DFT results

Na8SeS3 [Pm-3m] by AM05 -> hole mass (harmonic mean over directions) 0.935 m_e
HfZrO4 [Pc], -1% biaxial strain in the (010) plane by PBE -> hole mass (harmonic mean over directions) 1.904 m_e
LuPb2SbO6 [P4/mmm] by PBEsol (remark: doubtful) -> hole mass (harmonic mean over directions) 0.797 m_e
SnGeN2 [R3m] by LDA (remark: doubtful: it relaxed to a cell whose proportions differ from the given one's by over 8%) -> hole mass (harmonic mean over directions) 0.907 m_e
Sc2InAlN4 [P4/mmm] by PBEsol -> hole mass (harmonic mean over directions) 0.287 m_e, shear modulus (Hill average) 139.1 GPa, Young's modulus (Hill average) 338.9 GPa, elastic constant C11 417.5 GPa, elastic constant C12 75.01 GPa
Ga4SeS3 [P3m1] by PBE+D3(BJ) -> hole mass (harmonic mean over directions) 0.349 m_e
Ga2Al2PAs3 [P-4m2], -0.5% biaxial strain in the (001) plane by LDA -> hole mass (harmonic mean over directions) 0.178 m_e
LiCd5O3F5 [R3m] by PBE+D3(BJ) (remark: doubtful) -> hole mass (harmonic mean over directions) 1.784 m_e
SnGeBi4Te8, sheet, +3% uniaxial strain in its plane, at right angles to a shortest lattice vector, other dimensions held by PBE -> hole mass (harmonic mean over directions) 0.372 m_e, energy relative to the unstrained cell 4.721 meV/atom, uniaxial stress, positive in tension 2.134 N/m
Cd3Sc2O6 [R3m] by PBE -> hole mass (harmonic mean over directions) 0.805 m_e
Cs2Pb2Cl3I3 [Pmm2] by PBE -> hole mass (harmonic mean over directions) 0.262 m_e
MgZnSe2 [Cm] by r²SCAN -> hole mass (harmonic mean over directions) 0.442 m_e
SrAl2HfO6 [R32] by PBEsol (remark: doubtful) -> hole mass (harmonic mean over directions) 1.942 m_e
GeSi2N4 [Pm], +1.5% uniaxial strain along [100], other dimensions held by GFN1-xTB (tight binding) -> hole mass (harmonic mean over directions) 2.043 m_e, energy relative to the unstrained cell 2.211 meV/atom, uniaxial stress, positive in tension 3.979 GPa
CaBa3O8 [R-3] by LDA -> hole mass (harmonic mean over directions) 1.260 m_e
anatase (TiO2), +1% biaxial strain in the (110) plane, other dimensions held by PBEsol (remark: doubtful) -> hole mass (harmonic mean over directions) 1.421 m_e; vs observed: unstrained TiO2 (anatase, I41/amd): hole mass 0.8 m_e (298 K)